- Si2GeSn [Fmm2], -1% uniaxial strain along [010]: r²SCAN E_strained − E_unstrained 0.690 meV per atom, uniaxial stress (tension positive) -0.815 GPa